Nb₂Co in I4/mcm | PET-OMAD-S (machine-learned potential) (remark: without LO-TO splitting) | highest zone-center phonon 271 cm-1
Ag₃Al in Cmmm | HSE06 (remark: without LO-TO splitting) | highest zone-center phonon 203 cm-1
Nb₃B₄ in Immm, biaxially strained by -1.6% in the (100) plane | PBEsol (remark: without LO-TO splitting) | highest zone-center phonon 811 cm-1
VAuGa in P-62m | MACE-MPA-0 (machine-learned potential) (remark: not the ground state; doubtful: it relaxed to a cell whose proportions differ from the given one's by over 8%; without LO-TO splitting) | highest zone-center phonon 179 cm-1
WSn₂ in I4/mcm | PET-OMAD-S (machine-learned potential) (remark: without LO-TO splitting) | highest zone-center phonon 204 cm-1
In6AlP7 in I-4m2 | PBEsol (remark: without LO-TO splitting) | highest zone-center phonon 405 cm-1
K₂Mg₂Si₂O₇ in P3̄1m, P = 3 GPa | HSE06 (remark: without LO-TO splitting) | highest zone-center phonon 960 cm-1
Hg₄Ag₃ in I4/mmm | PBEsol (remark: without LO-TO splitting) | highest zone-center phonon 144 cm-1
Al₄PN₂Sb in P4̄m2 | r2SCAN (remark: without LO-TO splitting) | highest zone-center phonon 652 cm-1
LaYGaSn in Amm2 | PBEsol (remark: without LO-TO splitting) | highest zone-center phonon 181 cm-1
W₂Al₃ in P4/m | PET-MAD-S 1.6 (machine-learned potential) (remark: without LO-TO splitting) | highest zone-center phonon 396 cm-1
FeNi3 in I4/mmm, on the lattice of FePd3 | SevenNet-l3i5 (machine-learned potential) (remark: without LO-TO splitting) | highest zone-center phonon 98 cm-1
ordered SnSe₀.₇₅S₁.₂₅ in Cm | rVV10 (remark: without LO-TO splitting) | highest zone-center phonon 290 cm-1
Sr₄NiPtCu₂P₄ in Imm2, biaxially strained by +2% in the (001) plane | PBEsol (remark: without LO-TO splitting) | highest zone-center phonon 332 cm-1
ordered Zn₀.₂₅Hg₀.₇₅S in Amm2, keeping the ZnHg₃Se₄ lattice | r2SCAN (remark: without LO-TO splitting) | highest zone-center phonon 255 cm-1
NbIr₄ in I4/m | HSE06 (remark: without LO-TO splitting) | highest zone-center phonon 195 cm-1
NbV₂C₂ in R3̄m | PBEsol (remark: without LO-TO splitting) | highest zone-center phonon 645 cm-1
gamma titanium monoaluminide | PBEsol (remark: without LO-TO splitting) | highest zone-center phonon 309 cm-1
lithium zinc orthophosphate (LiZnPO₄) in I4̄, uniaxial [100] strain of -1% | r2SCAN (remark: without LO-TO splitting) | highest zone-center phonon 1027 cm-1
Cu3Au-type TaIr₃, P = 6 GPa | PBEsol (remark: without LO-TO splitting) | highest zone-center phonon 187 cm-1
CsCl-type ruthenium monoaluminide, biaxially strained by +0.75% in the (110) plane | PET-MAD-S 1.6 (machine-learned potential) (remark: without LO-TO splitting) | highest zone-center phonon 322 cm-1
stannite AZTS, biaxially strained by +0.5% in the (001) plane | PET-OMAD-S (machine-learned potential) (remark: without LO-TO splitting) | highest zone-center phonon 327 cm-1
CdPb₃Te₄ in Pmm2, keeping the CdHg₃Te₄ lattice | PBEsol (remark: without LO-TO splitting) | highest zone-center phonon 174 cm-1
KTl2TaO4 in Cm | PBEsol (remark: without LO-TO splitting) | highest zone-center phonon 834 cm-1
BaMgZnAl in F-43m, at 1.5 GPa | HISS+SOC (remark: without LO-TO splitting) | highest zone-center phonon 206 cm-1
Sr₄AsSbBr₂ in P2/m | PET-OMat-S (machine-learned potential) (remark: without LO-TO splitting) | highest zone-center phonon 152 cm-1
TiVSi in P4/nmm, under uniaxial strain of +2% in the [100] direction, other dimensions fixed | r2SCAN (remark: without LO-TO splitting) | highest zone-center phonon 405 cm-1
Cs₂K₂ZnBi₂ in R3̄m | SOGGA (remark: without LO-TO splitting) | highest zone-center phonon 249 cm-1
NiCuTe in F-43m | LDA (remark: without LO-TO splitting) | highest zone-center phonon 227 cm-1
Sr₄Ag₂N in I4/mmm | PBEsol (remark: without LO-TO splitting) | highest zone-center phonon 277 cm-1
pyroxene-type BiGaO₃, biaxially strained by +0.75% in the (010) plane | PBEsol (remark: without LO-TO splitting) | highest zone-center phonon 701 cm-1
Au₅Ni in P4/mmm, keeping the Pt₅Ni lattice | PET-OMat-S (machine-learned potential) (remark: without LO-TO splitting) | highest zone-center phonon 266 cm-1